Computed values

GGA-PBEsol predicts that Sn2Ge3C [Imm2] has a lowest optical phonon frequency at Γ (imaginary shown as negative) of 41.59 cm^-1.

GGA-PBEsol predicts that Y<sub>3</sub>Te<sub>2</sub>Se [P-3m1] has a lowest optical phonon frequency at Γ (imaginary shown as negative) of 89.03 cm^-1.

PET-MAD-S 1.6+D3(BJ) (machine-learned potential) gives Rb<sub>4</sub>SSe [P4/mmm] (-0.5% (001) biaxial strain) a lowest optical phonon frequency at Γ (imaginary shown as negative) of 54.38 cm^-1.

GGA-PBEsol gives Na2Sb2STe2Se [P1] a lowest optical phonon frequency at Γ (imaginary shown as negative) of 39.48 cm^-1.

PET-MAD-S 1.6 (machine-learned potential) predicts that TaNbTiSi<sub>6</sub> [P2] has a lowest optical phonon frequency at Γ (imaginary shown as negative) of 149.5 cm^-1.

PET-OMat-S (machine-learned potential) predicts that Ti2Si3 [P63/mmc] has a lowest optical phonon frequency at Γ (imaginary shown as negative) of 114.7 cm^-1.

r2SCAN meta-GGA gives Pd<sub>6</sub>In<sub>3</sub>Tl<sub>2</sub>Ga [Cmmm] a lowest optical phonon frequency at Γ (imaginary shown as negative) of 31.02 cm^-1.

r2SCAN meta-GGA gives Fe<sub>2</sub>IrZn [P4/mmm] a lowest optical phonon frequency at Γ (imaginary shown as negative) of 131.9 cm^-1.

PET-OMAD-S (machine-learned potential) predicts that In<sub>4</sub>NP<sub>3</sub> [R3m] (+1% (0001) biaxial strain) has a lowest optical phonon frequency at Γ (imaginary shown as negative) of 41.94 cm^-1.

r2SCAN meta-GGA gives RbNiBiF6 [P3] a lowest optical phonon frequency at Γ (imaginary shown as negative) of 80.85 cm^-1.

PET-OMat-S (machine-learned potential) predicts that NiAu [P4/nmm] (at 6 GPa) has a lowest optical phonon frequency at Γ (imaginary shown as negative) of 79.38 cm^-1.

GGA-PBEsol gives FeSi2 [P42/mnm] (on the lattice of FeGe2) a lowest optical phonon frequency at Γ (imaginary shown as negative) of 149.6 cm^-1.

GGA-PBEsol predicts that Zr<sub>2</sub>N [I4<sub>1</sub>/amd] (+1.5% (001) biaxial strain) has a lowest optical phonon frequency at Γ (imaginary shown as negative) of 162.8 cm^-1.

r2SCAN+D3(BJ) predicts that Sc2S2Se [R-3m] has a lowest optical phonon frequency at Γ (imaginary shown as negative) of 86.07 cm^-1.

r2SCAN meta-GGA gives strontium tungsten oxide [R-3m] a lowest optical phonon frequency at Γ (imaginary shown as negative) of -220.8 cm^-1, a mean clamped-ion dielectric constant of 6.647, a static refractive index n(0) averaged over directions of 2.578 and a birefringence Δn (n<sub>e</sub> − n<sub>o</sub>) of -0.540. In experiments on SrWO4 (scheelite, I41/a), the refractive index is 1.8947 (single crystal, at 589.3 nm, in the basal plane, minimum deviation prism).

SevenNet-l3i5 (machine-learned potential) predicts that MgHfN<sub>2</sub> [R-3m] (2.5 GPa) has a lowest optical phonon frequency at Γ (imaginary shown as negative) of 163.9 cm^-1.

MACE-MPA-0 (machine-learned potential) predicts that super-Cmcm indium monoantimonide (-1.2% [001] uniaxial strain) (remark: doubtful: it relaxed to a cell whose proportions differ from the given one's by over 8%) has a lowest optical phonon frequency at Γ (imaginary shown as negative) of 16.19 cm^-1.

PET-OMat-S (machine-learned potential) predicts that TaCo<sub>2</sub>B<sub>4</sub> [Immm] has a lowest optical phonon frequency at Γ (imaginary shown as negative) of 160.0 cm^-1.

rVV10 gives HfSeTe [P3m1] (+1.2% uniaxial strain along [11-20]) a lowest optical phonon frequency at Γ (imaginary shown as negative) of 17.09 cm^-1.

CHGNet 0.3.0 (machine-learned potential) predicts that L12 TiPd<sub>3</sub> (-3% [111] uniaxial strain) has a lowest optical phonon frequency at Γ (imaginary shown as negative) of 73.98 cm^-1.

HSE06+D3(BJ) predicts that PbMnBr2I2 [C2/m] (on the lattice of PbCdBr2I2) has a lowest optical phonon frequency at Γ (imaginary shown as negative) of 39.66 cm^-1.

rVV10 gives NaAcSbH [P-6m2] a lowest optical phonon frequency at Γ (imaginary shown as negative) of 65.27 cm^-1.

GGA-PBEsol predicts that BaScAl [I4/mmm] has a lowest optical phonon frequency at Γ (imaginary shown as negative) of 72.61 cm^-1.

r2SCAN meta-GGA gives Heusler MnCo<sub>2</sub>Ge (+1.6% strain along [111], no Poisson relaxation) a lowest optical phonon frequency at Γ (imaginary shown as negative) of 205.6 cm^-1.

r2SCAN meta-GGA predicts that La2PtSe [R-3m] has a lowest optical phonon frequency at Γ (imaginary shown as negative) of 69.65 cm^-1.

GGA-PBEsol gives Zn<sub>2</sub>SSe [I-42d] (under biaxial strain of +1% in the (110) plane, other dimensions fixed) a lowest optical phonon frequency at Γ (imaginary shown as negative) of 77.33 cm^-1.

r2SCAN meta-GGA gives NbZrCN [R3m] a lowest optical phonon frequency at Γ (imaginary shown as negative) of 149.1 cm^-1.

PET-OMAD-S (machine-learned potential) gives barium zirconium trisulfide [C2/m] a lowest optical phonon frequency at Γ (imaginary shown as negative) of 14.77 cm^-1.

GGA-PBEsol gives chalcopyrite zinc tin nitride (+0.5% (001) biaxial strain) a lowest optical phonon frequency at Γ (imaginary shown as negative) of 137.6 cm^-1.

r2SCAN meta-GGA predicts that CsRbHOI [Cm] has a lowest optical phonon frequency at Γ (imaginary shown as negative) of 22.35 cm^-1, a mean clamped-ion dielectric constant of 2.577 and a static refractive index n(0) averaged over directions of 1.605.

r2SCAN+rVV10 predicts that W<sub>4</sub>Se<sub>5</sub>Te<sub>3</sub> [P3m1] (+2% [1-100] uniaxial strain) has a lowest optical phonon frequency at Γ (imaginary shown as negative) of 14.06 cm^-1.

r2SCAN meta-GGA predicts that NiAu<sub>3</sub> [P4/mmm] (-1.5% (001) biaxial strain) has a lowest optical phonon frequency at Γ (imaginary shown as negative) of 63.05 cm^-1.